Computed values

Task: estimate the r2SCAN on r2SCAN+rVV10 geometries result for a C atom (in C2H8NSi; bonded to 3 H and C) of the adsorbed product of the step O-SiH2(NEt2)* → O-SiH2(NHEt)* + CH2=CH2 (earlier: SiH2(NEt2)2 binds at O-H and loses NEt2 as HNEt2) on (101) face of alpha-cristobalite SiO2 carrying 4.9 hydroxyls per square nanometre as single silanols (adsorbed at an areal density of 0.61/nm²) (remark: the product may have lower forms).
Answer: ground-state Bader charge of C 0.06 e, Bader charge on C in the core-hole state, including the charge of the hole -1.08 e and Bader electrons gained by the adsorbate upon core-hole creation (overestimates the charge transfer) 0.06